Computed values

We ran r2SCAN+rVV10 on one CO molecule in normal-density amorphous SiO2 generated by bond switching (at the TS, bottleneck of one cell, ring = 7 Si + 7 O, d(bottleneck center–nearest atom) = 2.18 Å in the unperturbed host, guest–host d_min = 2.46 Å for C···O) (remark: the glass is a bond-switching model) and found that its Bader charge of the molecule is -0.04 e, its bond length in the molecule is 1.139 Å, its largest displacement of an atom of the glass is 0.52 Å and its strain energy of the glass is 0.44 eV.